Computed values

- reaction AlH(acac)* → Al(acac)* + H* on Mo(110), acac: acetylacetonate: harmonic transition-state theory on RPBE//rev-vdW-DF2 (remark: no saddle, as the path falls straight to the products) log10(k1/s⁻¹), forward step, T = 200 °C 11.0, log10(k1/s⁻¹), forward step, T = 300 °C 11.3, log10(k1/s⁻¹), forward step, T = 400 °C 11.5, log10 of the backward rate constant in site⁻¹ s⁻¹ at 300 °C and unit coverages 9.5
- reaction Rh(cyclo[CH2CH2CHCHCH2CHCHCH])(EtCp)* → Rh(EtCp)* + cyclo[CH2CH2CHCHCH2CHCHCH]* on Rh(111): harmonic transition-state theory on optB88-vdW//rev-vdW-DF2 (remark: the same calculation in rev-vdW-DF2 missed its lab check on barriers; DFT didn't follow the whole path) log10(k1/s⁻¹), forward step, T = 200 °C 1.8, log10(k1/s⁻¹), forward step, T = 300 °C 3.8, log10(k1/s⁻¹), forward step, T = 400 °C 5.1, log10 of the backward rate constant in site⁻¹ s⁻¹ at 300 °C and unit coverages 0.7
- CH₃C(O)₂CHC(CH)O* → CH₃C(O)₂CC(CH)O* + H* on Ru(101̄5): harmonic transition-state theory on r2SCAN+rVV10//rev-vdW-DF2 (remark: the same calculation in rev-vdW-DF2 missed its lab check on barriers) log10(k1/s⁻¹), forward step, T = 200 °C 9.0, log10(k1/s⁻¹), forward step, T = 300 °C 9.8, log10(k1/s⁻¹), forward step, T = 400 °C 10.3, log10 of the backward rate constant in site⁻¹ s⁻¹ at 300 °C and unit coverages 5.3
- the reaction SiSiSi* → Si2* + Si* on Ir(111): harmonic transition-state theory on RPBE//rev-vdW-DF2 (remark: an adsorbate's atoms are at most weakly bonded to each other; the barrier may be too low, as DFT didn't follow the whole path; a reactant or product has no intact minimum) log10(k1/s⁻¹), forward step, T = 200 °C 8.6, log10(k1/s⁻¹), forward step, T = 300 °C 9.3, log10(k1/s⁻¹), forward step, T = 400 °C 9.8
- elementary step chain-C6* → CCCCC* + C* on CoSi₂(111) (Si termination), chain-C6: a chain of bare carbon atoms: harmonic transition-state theory on optB88-vdW//rev-vdW-DF2 (remark: the same calculation in rev-vdW-DF2 missed its lab check on barriers; the surface itself rearranges) log10(k1/s⁻¹), forward step, T = 200 °C 0.9, log10(k1/s⁻¹), forward step, T = 300 °C 3.1, log10(k1/s⁻¹), forward step, T = 400 °C 4.6
- CH₂OH* → HCHO* + H* on the Si-terminated Mo₃Si(110) surface: harmonic transition-state theory on rev-vdW-DF2 (remark: this method missed its lab check on barriers) log10(k1/s⁻¹), forward step, T = 200 °C 6.5, log10(k1/s⁻¹), forward step, T = 300 °C 7.6, log10(k1/s⁻¹), forward step, T = 400 °C 8.4, log10 of the backward rate constant in site⁻¹ s⁻¹ at 300 °C and unit coverages 7.6
- the reaction cyclo[CH(SiH3)CHCHCHCH]* → (Cp)* + SiH3* on Si-terminated hexagonal MoSi2(10-11): harmonic transition-state theory on optB88-vdW//rev-vdW-DF2 (remark: the same calculation in rev-vdW-DF2 missed its lab check on barriers; the surface itself rearranges) log10(k1/s⁻¹), forward step, T = 200 °C -2.8, log10(k1/s⁻¹), forward step, T = 300 °C -0.1, log10(k1/s⁻¹), forward step, T = 400 °C 1.8, log10 of the backward rate constant in site⁻¹ s⁻¹ at 300 °C and unit coverages -1.8, log10 of the reactive sticking coefficient at 300 °C -7.9
- reaction Ru(acac)2(CO)2* + H* → Ru(acac)(CO)2* + Hacac* on Al-terminated RuAl(100), Hacac: acetylacetone (enol), acac: acetylacetonate: harmonic transition-state theory on RPBE//rev-vdW-DF2 (remark: the barrier may be too low, as DFT didn't follow the whole path; the barrier may be far too high, as the path may not begin at the reactant's lowest pose; only an estimate, as no saddle converged) log10 of the forward rate constant in s⁻¹ at 200 °C, per site at unit coverages 2.6, log10 of the forward rate constant in s⁻¹ at 300 °C, per site at unit coverages 5.0, log10 of the forward rate constant in s⁻¹ at 400 °C, per site at unit coverages 6.6, log10 of the backward rate constant in site⁻¹ s⁻¹ at 300 °C and unit coverages -13.9
- splitting of surface-bound NH into adsorbed hydrogen and nitrogen atoms on Si-terminated Mo₅Si₃(110): harmonic transition-state theory on rev-vdW-DF2 (remark: this method missed its lab check on barriers) log10(k1/s⁻¹), forward step, T = 200 °C -1.7, log10(k1/s⁻¹), forward step, T = 300 °C 0.9, log10(k1/s⁻¹), forward step, T = 400 °C 2.8, log10 of the backward rate constant in site⁻¹ s⁻¹ at 300 °C and unit coverages 2.0
- reaction Al(C2H5)2(EtCp)* → Al(C2H5)2* + (EtCp)* on Al/Co-terminated CoAl(110): harmonic transition-state theory on RPBE//rev-vdW-DF2 (remark: may include the slab's own magnetism) log10(k1/s⁻¹), forward step, T = 200 °C 12.7, log10(k1/s⁻¹), forward step, T = 300 °C 13.0, log10(k1/s⁻¹), forward step, T = 400 °C 13.1, log10 of the backward rate constant in site⁻¹ s⁻¹ at 300 °C and unit coverages 8.5, log10 of the reactive sticking coefficient at 300 °C -3.3
- the reaction OCH(O)NCHO* → NCHO* + HCOO* on Cu(111): harmonic transition-state theory on rev-vdW-DF2 (remark: this method missed its lab check on barriers) log10(k1/s⁻¹), forward step, T = 200 °C 8.7, log10(k1/s⁻¹), forward step, T = 300 °C 9.6, log10(k1/s⁻¹), forward step, T = 400 °C 10.2, log10 of the backward rate constant in site⁻¹ s⁻¹ at 300 °C and unit coverages 3.5
- the reaction MoOCl3* → MoCl3* + O* on Mo/N-terminated β-Mo2N(001): harmonic transition-state theory on r2SCAN+rVV10//rev-vdW-DF2 (remark: the same calculation in rev-vdW-DF2 missed its lab check on barriers; it probably has a faster way to split) log10(k1/s⁻¹), forward step, T = 200 °C -5.0, log10(k1/s⁻¹), forward step, T = 300 °C -1.7, log10(k1/s⁻¹), forward step, T = 400 °C 0.6, log10 of the backward rate constant in site⁻¹ s⁻¹ at 300 °C and unit coverages 6.1, log10 of the reactive sticking coefficient at 300 °C 0.0